formula  space group  method  result
trigonal Al$_{2}$Au$_{2}$AgSr  P$\bar{3}$m1, No. 164  r²SCAN  average Bader charge of Sr 1.45 e; average Bader charge of Ag -0.33 e; average Bader charge of Au -2.11 e; average Bader charge of Al 1.55 e
monoclinic ThCs$_{2}$Br$_{4}$F$_{2}$  C2/m, No. 12  r²SCAN+rVV10  average Bader charge of Cs 0.87 e; average Bader charge of Th 2.67 e; average Bader charge of Br -0.72 e; average Bader charge of F -0.76 e
orthorhombic Rh$_{5}$TaZr$_{6}$  Immm, No. 71  r²SCAN  average Bader charge of Zr 1.43 e; average Bader charge of Ta -0.73 e; average Bader charge of Rh -1.57 e
monoclinic PaBa$_{2}$Na$_{3}$Se$_{6}$  C2/m, No. 12  r²SCAN+rVV10  average Bader charge of Na 0.86 e; average Bader charge of Ba 1.42 e; average Bader charge of Pa 2.20 e; average Bader charge of Se -1.27 e